First-principles data

Task: estimate the DFT (PBEsol) result for orthorhombic Cd7GaMg [#42].
Answer: calculated energy band gap 0.00 eV

Task: estimate the HISS result for the (001) surface of monoclinic Au8Ga2Sc [#12] (19.4 Å thin film).
Answer: calculated energy band gap 0.00 eV

Task: estimate the PBEsol+U result for F substituting for O (6-fold site) in tetragonal SrTiO3 [I4/mcm] (4.17% F) (remark: doubtful: the moment doesn't fit the electron count, so bands are partly filled on this k-mesh).
Answer: total spin magnetic moment of the cell 0.639 μ_B and largest atomic spin magnetic moment 0.118 μ_B

Q: What does r2SCAN meta-GGA give for manganese on the zinc site (MnZn) in stannite Cu2GeSe4Zn [#121] (1 of 4 replaced)?
A: The lattice parameter a is 5.606 angstrom, the unit-cell parameter c is 11.15 angstrom, the average of the 4 shortest interatomic distances from the doping site is 2.529 angstrom and the relative variation of the volume per atom is 0.616 %.

Q: What does DFT (PBEsol) give for the (11-20) surface of rhombohedral Ga2MgPt2Zn2 [#166] (4.3 Å thin film)?
A: The work function is 4.11 eV.

Q: What does WC give for the (001) surface of orthorhombic AuBaGa2 [#63] (14.4 Å thin film) (remark: doubtful: it includes the strain energy of another functional's geometry)?
A: The surface energy σ is 0.88 J m-2.

Task: estimate the HSE06 hybrid DFT result for Pd substituting for Pt (14-fold site) in Pt3Ni4Ge4 [P3m1] (1 in 9) (remark: doubtful: it includes the strain energy of another functional's geometry).
Answer: energy of substitution -0.12 eV

Task: estimate the SevenNet-l3i5 (machine-learned potential) result for the (010) surface of monoclinic CuGeO3 [#14] (6.8 Å thin film).
Answer: surface energy σ 0.65 J m-2

Q: What does r2SCAN+D3(BJ) give for hexagonal AgAl3Ge2Sc3 [#189]?
A: The electronic DOS in a window of about ±0.2 eV centered on the Fermi energy is 0.512 states/eV per atom.

Q: What does HSE06 hybrid DFT give for a (110) film of Zr3RhN (about 9 Å thick (on the ordered crystal's own axes), with Ti for the outermost Zr)?
A: The calculated energy band gap is 0.00 eV.

Task: estimate the EV93 result for a thin (100)-oriented layer of B2Ba2CdO6 (≈8 Å thick, Ba → Sr substitution at the outermost Ba sites).
Answer: electron affinity 1.69 eV

Q: What does HSE12 give for cobalt on the iron site (CoFe) in tetragonal FeGeSc [#129] (1 of 8 replaced)?
A: The electronic DOS in a window of about ±0.4 eV centered on the Fermi energy is 0.249 states/eV per atom, the spin polarization P close to the Fermi level is -43.57 %, the total spin magnetic moment of the cell is 21.31 μ_B and the largest atomic spin magnetic moment is 3.103 μ_B.